Calculated properties

DFT-r2SCAN predicts that Mg$_3$BeP$_2$O (P4/mmm) has a ΔE$_f$ of -0.95 eV atom⁻¹.